optB88-vdW gives the tetragonal Hf₂MnRh(110) surface (P4/mmm, no. 123) (6.7 Å thick layer) a density of states within about 0.2 eV of the Fermi level of 0.951 states/eV per atom, a spin polarisation near the Fermi level of -47.38 % and a largest spin moment on one atom of 2.104 μB. LDA (VWN) predicts that a sheet of CoSeS (P3m1) (2 layers) has a density of states within about 0.2 eV of the Fermi level of 0.701 states/eV per atom. HISS+SOC gives tetragonal ordered W₀.₅Mo₀.₅Pt₂ (P4/mmm, no. 123) a density of states within about 0.2 eV of the Fermi level of 0.484 states/eV per atom. PBEsol gives the tetragonal WRhPt(110) surface (I4mm, no. 107) (9.7 Å thick layer) a density of states within about 0.2 eV of the Fermi level of 1.022 states/eV per atom. BEEF-vdW predicts that the tetragonal ZrTa₂N(100) surface (P4/nmm, no. 129) (9.9 Å thick layer) has a density of states within about 0.2 eV of the Fermi level of 0.711 states/eV per atom. r²SCAN predicts that the hexagonal Ta₂MoN₃(112̄0) surface (P6̄m2, no. 187) (8.7 Å thick layer) has a density of states within about 0.2 eV of the Fermi level of 0.388 states/eV per atom. HSE12s gives monoclinic In₄Bi (C2/m, no. 12) a density of states within about 0.2 eV of the Fermi level of 0.415 states/eV per atom. r²SCAN gives tetragonal MnFeSn₄ (I422, no. 97) a density of states within about 0.2 eV of the Fermi level of 0.433 states/eV per atom, a spin polarisation near the Fermi level of -6.68 % and a largest spin moment on one atom of 3.026 μB. HSE06 gives rhombohedral AuSn₂Sb (R3̄m, no. 166) a density of states within about 0.2 eV of the Fermi level of 0.353 states/eV per atom and a mean Fermi velocity of 11.50 10⁵ m/s. optPBE-vdW predicts that a (001) thin film of CoPt (≈7 Å thick, Pt → Rh substitution at the outermost Pt sites) (remark: doubtful) has a density of states within about 0.2 eV of the Fermi level of 1.578 states/eV per atom. HSE12s gives hexagonal Zr₂Ga (P6₃/mmc, no. 194) a density of states within about 0.2 eV of the Fermi level of 0.760 states/eV per atom. WC predicts that the Heusler ScCu₂Ga(110) surface (10.8 Å thick layer) has a density of states within about 0.2 eV of the Fermi level of 0.507 states/eV per atom. optB88-vdW predicts that the (0001) surface of Fe2Ni7 (P-31m) (12.0 Å film) has a density of states within about 0.2 eV of the Fermi level of 1.069 states/eV per atom, a spin polarisation near the Fermi level of -70.72 % and a largest spin moment on one atom of 2.627 μB. PBEsol gives orthorhombic Mn₂Fe₂Co (Fmmm, no. 69) a density of states within about 0.2 eV of the Fermi level of 1.500 states/eV per atom, a spin polarisation near the Fermi level of 20.59 %, a shear modulus (Hill average) of 93.03 GPa, a Young's modulus (Hill average) of 246.2 GPa, a largest spin moment on one atom of 1.997 μB and a Poisson's ratio (Hill average) of 0.323. HISS gives the orthorhombic Nb₂Sn₃(001) surface (Cmce, no. 64) (14.2 Å thick layer) a density of states within about 0.2 eV of the Fermi level of 0.419 states/eV per atom. vdW-DF2 gives the hexagonal Ni₆Zn₂Ge(101̄0) surface (P6̄2m, no. 189) (5.9 Å thick layer) a density of states within about 0.2 eV of the Fermi level of 0.937 states/eV per atom. r2SCAN+SOC predicts that orthorhombic ordered W₀.₇₅Mo₀.₂₅C (Imm2, no. 44) has a density of states within about 0.2 eV of the Fermi level of 0.152 states/eV per atom. r2SCAN+SOC predicts that the monoclinic Y₃Cu₂Zn₄(001) surface (C2/m, no. 12) (22.7 Å thick layer) has a density of states within about 0.2 eV of the Fermi level of 0.754 states/eV per atom. r²SCAN predicts that tetragonal Co₃Ga₂ (P4/mmm, no. 123) (remark: doubtful) has a density of states within about 0.2 eV of the Fermi level of 0.529 states/eV per atom, a spin polarisation near the Fermi level of -33.34 %, a shear modulus (Hill average) of 86.53 GPa, a Young's modulus (Hill average) of 223.8 GPa, an elastic constant C11 of 237.1 GPa and an elastic constant C12 of 150.6 GPa. SCAN+rVV10 predicts that CsRh2As2 (I4/mmm) has a density of states within about 0.2 eV of the Fermi level of 0.287 states/eV per atom. BEEF-vdW predicts that tetragonal Ta₅VMo₄ (P4/mmm, no. 123) has a density of states within about 0.2 eV of the Fermi level of 0.910 states/eV per atom. HSE06 gives the hexagonal Mo₄GaGeC₂(112̄0) surface (P6̄m2, no. 187) (7.7 Å thick layer) a density of states within about 0.2 eV of the Fermi level of 0.393 states/eV per atom. HSE06 predicts that the tetragonal Ti₄N₃(100) surface (I4/mmm, no. 139) (10.4 Å thick layer) has a density of states within about 0.2 eV of the Fermi level of 0.421 states/eV per atom. HSE12s predicts that the tetragonal BaCaZn(110) surface (P4/nmm, no. 129) (8.1 Å thick layer) has a density of states within about 0.2 eV of the Fermi level of 0.910 states/eV per atom.